{"compound": "HBr-covered InP(110) (8.2 HBr/nm², initially bare)", "system": "1.47 nm² slab cell", "method": "r2SCAN+rVV10", "remark": "a rebuilt layer, which a real surface needn't reach; from a provisional projection", "mean ICOHP of the intact back bonds to P before the modification (lifted surface In bonded to 3 Br of the added atoms) [eV]": -5.06, "mean ICOHP of the intact back bonds to P after the modification (lifted surface In bonded to 3 Br of the added atoms) [eV]": -5.05}